aqueous conversion of [Bi(C2H7NO)(OH)(H2O)3]²⁺ (pentagonal pyramidal, singlet, ligand bound by 1 alcohol OH and 1 amine N, protonated at coordinated alcohol O) to [Bi(C2H6NO)(H2O)4]²⁺ (pentagonal pyramidal, singlet, ligand bound by 1 alcohol O and 1 amine N), balanced by liquid water; ligand, in any protonation state: ethanolamine / ωB97M-V/SMD//B3LYP-D4 with no outer waters (remark: not checked against measurements) / standard free energy change ΔG° at 25 °C: 1.4 kJ mol⁻¹
aqueous conversion of [Ga(C2H3O2)3(H2O)3] (octahedral, singlet, ligand bound by 3 carboxyl O) to [Ga(C2H3O2)3(H2O)] (octahedral, singlet, ligand bound by 5 carboxyl O), balanced by liquid water; ligand, in any protonation state: acetate / r²SCAN-D4/SMD//B3LYP-D4 with no outer waters (remark: not checked against measurements) / standard free energy change ΔG° at 25 °C: 8.6 kJ mol⁻¹
the aqueous conversion of [Mg(C2H4NO2)(OH)(H2O)3] (octahedral, singlet, ligand bound by 1 amine N and 1 carboxyl O) to [Mg(C2H4NO2)(OH)(H2O)4] (octahedral, singlet, ligand bound by 1 carboxyl O), balanced by liquid water; ligand, in any protonation state: glycinate / ωB97M-V/SMD//B3LYP-D4 with 12 explicit outer waters and a learned potential's vibrations (remark: not checked against measurements; unsure by about 10 kJ/mol) / standard free energy change ΔG° at 25 °C: 15.0 kJ mol⁻¹
aqueous conversion of [Cu(HO2)(H2O2)(O2)(H2O)] (square planar, triplet, ligand bound by 2 O and 1 OH, protonated at O ×2 and coordinated O) to [Cu(HO2)(H2O2)(O2)(H2O)] (square pyramidal, triplet, ligand bound by 3 O and 1 OH, protonated at O ×2 and coordinated O), ligand, in any protonation state: peroxide / ωB97M-V/SMD//B3LYP-D4 with no outer waters (remark: not checked against measurements; a ligand is largely a radical, so the oxidation state is only formal) / standard free energy change ΔG° at 25 °C: -11.6 kJ mol⁻¹
the aqueous conversion of [Ge(C6H4NO2)(OH)3(H2O)] (distorted octahedral, singlet, ligand bound by 1 carboxyl O and 1 ring N) to [Ge(C6H4NO2)(OH)3] (trigonal bipyramidal, singlet, ligand bound by 1 carboxyl O and 1 ring N), balanced by liquid water; ligand, in any protonation state: picolinate / r²SCAN-D4/SMD//B3LYP-D4 with no outer waters (remark: not checked against measurements) / standard free energy change ΔG° at 25 °C: -9.9 kJ mol⁻¹
aqueous conversion of [Zr(C3H2O4)(OH)(H2O)4]⁺ (distorted pentagonal bipyramidal, singlet, ligand bound by 2 carboxyl O) to [Zr(C3H2O4)(OH)(H2O)3]⁺ (octahedral, singlet, ligand bound by 2 carboxyl O), balanced by liquid water; ligand, in any protonation state: malonate / LC-ωPBE-D3(BJ)/SMD//B3LYP-D4 with no outer waters (remark: not checked against measurements) / standard free energy change ΔG° at 25 °C: 5.6 kJ mol⁻¹
aqueous conversion of [Ca(C2H7O7P2)(H2O)5]⁺ (distorted pentagonal bipyramidal, singlet, ligand bound by 2 phosphoryl O, protonated at alcohol O and phosphoryl O ×3) to [Ca(C2H7O7P2)(H2O)6]⁺ (capped trigonal prismatic, singlet, ligand bound by 1 phosphoryl O, protonated at alcohol O and phosphoryl O ×3), balanced by liquid water; ligand, in any protonation state: 1-hydroxyethane-1,1-diphosphonate / PBE0-D3(BJ)/SMD//B3LYP-D4 with no outer waters (remark: not checked against measurements) / standard free energy change ΔG° at 25 °C: 7.8 kJ mol⁻¹
aqueous conversion of [Mn(C6H5O2)(H2O)4]⁺ (octahedral, sextet, ligand bound by 1 phenolic O and 1 phenolic OH, protonated at coordinated phenolic O) to [Mn(C6H5O2)(H2O)3]⁺ (trigonal bipyramidal, sextet, ligand bound by 1 phenolic O and 1 phenolic OH, protonated at coordinated phenolic O), balanced by liquid water; ligand, in any protonation state: catecholate / PBE0-D3(BJ)/SMD//B3LYP-D4 with no outer waters (remark: not checked against measurements) / standard free energy change ΔG° at 25 °C: 12.7 kJ mol⁻¹
aqueous conversion of [V(C3H2O4)(H2O)4]⁺ (octahedral, triplet, ligand bound by 2 carboxyl O) to [V(C3H3O4)(OH)(H2O)4]⁺ (octahedral, triplet, ligand bound by 1 carboxyl O, protonated at carboxyl O), balanced by liquid water; ligand, in any protonation state: malonate / r²SCAN-D4/SMD//B3LYP-D4 with no outer waters (remark: not checked against measurements) / standard free energy change ΔG° at 25 °C: 7.9 kJ mol⁻¹
aqueous conversion of [HfCl3(H2O)4]⁺ (pentagonal bipyramidal, singlet) to [HfCl3(H2O)5]⁺ (dodecahedral, singlet), reaction balanced with liquid water / r²SCAN-D4/SMD//B3LYP-D4 with no outer waters (remark: not checked against measurements) / standard free energy change ΔG° at 25 °C: 16.7 kJ mol⁻¹
the aqueous conversion of [Mn(H2PO4)(H2O)5]²⁺ (octahedral, quintet, ligand bound by 1 phosphoryl O, protonated at phosphoryl O ×2) to [Mn(H3PO4)(OH)(H2O)4]²⁺ (octahedral, quintet, ligand bound by 1 phosphoryl O, protonated at phosphoryl O ×3), balanced by liquid water; ligand, in any protonation state: phosphate / ωB97M-V/SMD//B3LYP-D4 with no outer waters (remark: not checked against measurements) / standard free energy change ΔG° at 25 °C: 2.6 kJ mol⁻¹
aqueous conversion of [Ge(C2O4)2(OH)(H2O)]⁻ (octahedral, singlet, ligand bound by 4 carboxyl O) to [Ge(C2O4)2(OH)]⁻ (trigonal bipyramidal, singlet, ligand bound by 4 carboxyl O), balanced by liquid water; ligand, in any protonation state: oxalate / PBE0-D3(BJ)/SMD//B3LYP-D4 with no outer waters (remark: not checked against measurements) / standard free energy change ΔG° at 25 °C: 5.6 kJ mol⁻¹
aqueous conversion of [Ti(C6H6O7)(OH)(H2O)2]⁺ (distorted octahedral, singlet, ligand bound by 1 alcohol O and 2 carboxyl O, protonated at carboxyl O ×2) to [Ti(C6H7O7)(OH)2(H2O)2]⁺ (octahedral, singlet, ligand bound by 1 alcohol OH and 1 carboxyl O, protonated at carboxyl O ×2 and coordinated alcohol O), balanced by liquid water; ligand, in any protonation state: citrate / PBE0-D3(BJ)/SMD//B3LYP-D4 with no outer waters (remark: not checked against measurements) / standard free energy change ΔG° at 25 °C: 13.4 kJ mol⁻¹
aqueous conversion of [Ca(NH2OH)(OH)(H2O)6]⁺ (dodecahedral, singlet, ligand bound by 1 amine N, protonated at O on N) to [Ca(NH2OH)(OH)(H2O)4]⁺ (octahedral, singlet, ligand bound by 1 amine N, protonated at O on N), balanced by liquid water; ligand, in any protonation state: hydroxylamine / ωB97M-V/SMD//B3LYP-D4 with 12 explicit outer waters and a learned potential's vibrations (remark: not checked against measurements; unsure by about 10 kJ/mol) / standard free energy change ΔG° at 25 °C: 0.0 kJ mol⁻¹
aqueous conversion of [Fe(C7H5O2)(H2O)5]²⁺ (octahedral, sextet, ligand bound by 1 carboxyl O) to [Fe(C7H6O2)(OH)(H2O)4]²⁺ (octahedral, sextet, ligand bound by 1 carboxyl O, protonated at carboxyl O), balanced by liquid water; ligand, in any protonation state: benzoate / r²SCAN-D4/SMD//B3LYP-D4 with no outer waters (remark: not checked against measurements) / standard free energy change ΔG° at 25 °C: 1.3 kJ mol⁻¹
aqueous conversion of [Ni(H2O2)(O2)(H2O)4]⁺ (octahedral, quartet, ligand bound by 1 O and 1 OH, protonated at O and coordinated O) to [Ni(H2O2)(O2)(H2O)3]⁺ (octahedral, doublet, ligand bound by 2 O and 1 OH, protonated at O and coordinated O), balanced by liquid water; ligand, in any protonation state: peroxide / r²SCAN-D4/SMD//B3LYP-D4 with no outer waters (remark: not checked against measurements; a ligand is largely a radical, so the oxidation state is only formal) / standard free energy change ΔG° at 25 °C: 70.8 kJ mol⁻¹
aqueous conversion of [VO2(C2H5NO2)2(H2O)]⁺ (trigonal bipyramidal, singlet, ligand bound by 2 carboxyl O, protonated at amine N ×2) to [VO2(C2H5NO2)2]⁺ (tetrahedral, singlet, ligand bound by 2 carboxyl O, protonated at amine N ×2), balanced by liquid water; ligand, in any protonation state: glycinate / LC-ωPBE-D3(BJ)/SMD//B3LYP-D4 with no outer waters (remark: not checked against measurements) / standard free energy change ΔG° at 25 °C: -8.9 kJ mol⁻¹
aqueous conversion of [Ca(HSO4)(H2O)7]⁺ (square antiprismatic, singlet, ligand bound by 1 sulfuryl O, protonated at sulfuryl O) to [Ca(HSO4)(H2O)5]⁺ (pentagonal bipyramidal, singlet, ligand bound by 2 sulfuryl O, protonated at sulfuryl O), balanced by liquid water; ligand, in any protonation state: sulfate / r²SCAN-D4/SMD//B3LYP-D4 with no outer waters (remark: not checked against measurements) / standard free energy change ΔG° at 25 °C: 7.2 kJ mol⁻¹
aqueous conversion of [TeO2(C2H3O2)(OH)3]²⁻ (octahedral, singlet, ligand bound by 1 carboxyl O) to [TeO3(C2H3O2)(OH)]²⁻ (trigonal bipyramidal, singlet, ligand bound by 1 carboxyl O), balanced by liquid water; ligand, in any protonation state: acetate / r²SCAN-D4/SMD//B3LYP-D4 with no outer waters (remark: not checked against measurements) / standard free energy change ΔG° at 25 °C: 17.4 kJ mol⁻¹
aqueous conversion of [Zr(C4H5NO4)(OH)2(H2O)2] (capped trigonal prismatic, singlet, ligand bound by 1 amine N and 2 carboxyl O) to [Zr(C4H6NO4)(OH)3(H2O)2] (octahedral, singlet, ligand bound by 1 carboxyl O, protonated at amine N), balanced by liquid water; ligand, in any protonation state: L-aspartate / ωB97M-V/SMD//B3LYP-D4 with 12 explicit outer waters and a learned potential's vibrations (remark: not checked against measurements; unsure by about 10 kJ/mol) / standard free energy change ΔG° at 25 °C: 2.0 kJ mol⁻¹
aqueous conversion of [Y(C2O4)(OH)(H2O)5] (dodecahedral, singlet, ligand bound by 2 carboxyl O) to [Y(C2O4)(OH)(H2O)4] (pentagonal bipyramidal, singlet, ligand bound by 2 carboxyl O), balanced by liquid water; ligand, in any protonation state: oxalate / PBE0-D3(BJ)/SMD//B3LYP-D4 with no outer waters (remark: not checked against measurements) / standard free energy change ΔG° at 25 °C: -13.0 kJ mol⁻¹
aqueous conversion of [WO(C4H4O6)(OH)(H2O)] (square pyramidal, doublet, ligand bound by 1 alcohol O and 1 carboxyl O, protonated at alcohol O and carboxyl O) to [WO(C4H5O6)(OH)2(H2O)2] (octahedral, doublet, ligand bound by 1 carboxyl O, protonated at alcohol O ×2 and carboxyl O), balanced by liquid water; ligand, in any protonation state: L-tartrate / ωB97M-V/SMD//B3LYP-D4 with 12 explicit outer waters and a learned potential's vibrations (remark: not checked against measurements; unsure by about 10 kJ/mol) / standard free energy change ΔG° at 25 °C: 6.0 kJ mol⁻¹
aqueous conversion of [Mn(CH2N5)(OH)(H2O)4] (distorted octahedral, sextet, ligand bound by 1 ring N) to [Mn(CH2N5)(OH)(H2O)3] (trigonal bipyramidal, sextet, ligand bound by 1 ring N), balanced by liquid water; ligand, in any protonation state: 5-aminotetrazolate / LC-ωPBE-D3(BJ)/SMD//B3LYP-D4 with no outer waters (remark: not checked against measurements) / standard free energy change ΔG° at 25 °C: -14.5 kJ mol⁻¹
aqueous conversion of [Zn(C5H7O2)2(H2O)2] (octahedral, singlet, ligand bound by 4 carbonyl O) to [Zn(C5H7O2)2(H2O)] (trigonal bipyramidal, singlet, ligand bound by 4 carbonyl O), balanced by liquid water; ligand, in any protonation state: acetylacetonate / ωB97M-V/SMD//B3LYP-D4 with 12 explicit outer waters and a learned potential's vibrations (remark: not checked against measurements; unsure by about 10 kJ/mol) / standard free energy change ΔG° at 25 °C: 21.0 kJ mol⁻¹